DFT results

Compound & Case & Theory & Remark & Result \\
\hline
m-hafnium oxide & magnesium-on-hafnium substitution next to a carbon-on-oxygen substitution, in its lowest form at each charge & HSE06 & the supercell may bias an open shell's anisotropy; not checked against measurements & dE_f/dε for biaxial strain in the (001) plane, tension positive, q = 0 -25 meV/%; slope of defect formation energy vs. axial tensile strain, uniaxial stress in the [100] direction, q = 0 -65 meV/% \\
BH2N(C(CH3)(NCH(CH3)2))(CH(CH3)2)/Co(0001) adsorption system & - & rev-vdW-DF2 & this method missed its lab check & binding energy to the surface (negative if bound) -2.28 eV; formation energy relative to BH3(g), NH3(g), CH4(g) and H2(g) 2.92 eV \\
Ti 2-atom cluster supported on TiN(111) with a complete O layer occupying the next layer of N sites & lowest flat-lying form & r2SCAN+rVV10 & an idealized termination & d_min(Ti-Ti) in the cluster 2.94 Å; nearest-neighbour distance to surface O 1.89 Å; q_B(cluster) 2.77 e; Hirshfeld net spin population N↑ − N↓ of the cluster 2.6 μ_B; energy to detach the cluster from the support with its shape held frozen (positive if bound) 8.35 eV \\
amorphous In-Ga-O with In:Ga = 1:5 & In atom (neighbours O at 2.13, 2.16, 2.20, 2.25 and 2.39 Å; nearest metal Ga at 3.00 Å; 2.0 Å from the defect) with the most spin in its sphere at an O vacancy (charge +1; the missing O was bonded to 1 In and 2 Ga; nearest metals In at 2.0 Å, Ga at 2.0 Å, Ga at 3.1 Å, Ga at 3.1 Å and Ga at 3.5 Å) & r2SCAN & not checked against measurements; a learned potential made the glass; this method's Ga and In couplings were 30 to 70% too small in two measured radicals; the isotropic part lacks core polarization; this form is never the stable one in HSE06 & ¹¹⁵In Fermi contact hyperfine coupling 3046 MHz; smallest-magnitude principal value of the ¹¹⁵In hyperfine tensor 2987 MHz; middle eigenvalue of the In-115 hyperfine matrix (ordered by magnitude) 2992 MHz; principal ¹¹⁵In hyperfine coupling constant of greatest magnitude 3161 MHz \\
S/Ni(100) with 4.2 S atoms nm⁻² adsorbed on the originally clean surface & 0.96 nm² cell & r2SCAN+rVV10 & - & Q_Bader (mean) of added S bound to 4 Ni -0.58 e; mean S-Ni bond distance for added S coordinated to 4 Ni 2.189 Å \\
dissociation of Ru(acac)(CO)* into Ru(CO)* and acac* on the Ru(10-11) surface & acac: acetylacetonate & harmonic transition-state theory on r2SCAN+rVV10//rev-vdW-DF2 & the same calculation in rev-vdW-DF2 missed its lab check on barriers; the barrier may be too low, as DFT didn't follow the whole path & log10 of the forward rate coefficient in s⁻¹ at 200 °C 3.2; log10 of the forward rate coefficient in s⁻¹ at 300 °C 5.0; log10 of the forward rate coefficient in s⁻¹ at 400 °C 6.2; log10 of the site-normalized backward rate constant in s⁻¹ at unit coverages, 300 °C 4.0 \\
Σ3 [1-10] tilt ATGB in fcc Al with (771) and (113) terminating planes & - & RPBE & the same calculation in r2SCAN missed its lab check & specific grain boundary energy 0.238 J m⁻² \\
the gas-phase reaction Hf(OEt)4 + NH3 → Hf(NH2)(OEt)3 + EtOH & - & ωB97M-V//PBE0-D3(BJ) & not checked against measurements & enthalpy of reaction at 298 K 71.9 kJ mol⁻¹; Gibbs free energy of reaction at 298 K and 1 bar 67 kJ mol⁻¹; Gibbs free energy of reaction at 500 K and 1 bar 61 kJ mol⁻¹; Gibbs free energy of reaction at 700 K and 1 bar 54 kJ mol⁻¹ \\